Sc4SeTe4S, 2D sheet by r2SCAN => ionization potential (IP) 5.47 eV
spinel Ge3N4, neutral Va_N, supercell of 28 atoms by PBEsol => calculated maximum bandgap in the neighbourhood of the Fermi energy 0.794 eV, calculated HOMO-LUMO gap 0.000 eV
SnGeO4 in Cmmm by PBEsol => calculated E_gap 0.97 eV
WMoS3Se, 2D sheet by SCAN (remark: doubtful) => electron affinity (EA) 4.35 eV
ZrTiSi2 in P21/m, neutral Zr vacancy, 32-atom cell, from the pure elements by LDA (remark: doubtful: it includes the strain energy of another functional's geometry) => energy of formation 4.16 eV
CaH2O2, sheet by PBE => electron affinity (EA) 1.22 eV
ZrTi3Si4 in #6, neutral B_i, 32-atom host supercell, chemical potentials taken from the elemental phases by r2SCAN (remark: doubtful: it includes the strain energy of another functional's geometry) => energy of formation 1.01 eV
rhombohedral graphite (C), 2D sheet, 2L by LDA (remark: doubtful) => E_vac − EF 4.52 eV; vs measured: C (graphene): work function = 4.5 eV (monolayer, neutral graphene)
TiVO4 in #65, neutral H_i, supercell of 24 atoms by PBEsol => DOS near EF (about ±0.4 eV) 0.407 states/eV per atom, degree of spin polarisation around EF 88.09 %, net spin magnetic moment per cell 4.998 μ_B, maximum spin magnetic moment on a single atom 1.116 μ_B
K2PtCl4 in #123, neutral Va_Cl, 28-atom host supercell, chemical potentials taken from the elemental phases by MACE-MPA-0 (machine-learned potential) => energy of formation 2.63 eV
rock-salt ScC by BLYP (remark: doubtful: it includes the strain energy of another functional's geometry) => formation energy -0.46 eV atom⁻¹
CoNiSi4 in #12, (100) slab, 6.2 Å slab by optB88-vdW => calculated E_gap 0.00 eV
SnO in #31, N_O, 1 of 16 replaced by LDA (remark: doubtful) => net spin magnetic moment per cell 0.009 μ_B, maximum spin magnetic moment on a single atom 0.001 μ_B
NiFe in #166, (10-10) slab, 5.8 Å slab by PBE => E_vac − EF 4.55 eV
AlGa3C2O2 in #6 by PBE+D3(BJ) => mean atomic volume 12.3 Å³/atom
In2Si2O7 in C2/m, (110) surface, 10.3 Å film by MACE-MPA-0 (machine-learned potential) => surface energy σ 0.79 J m-2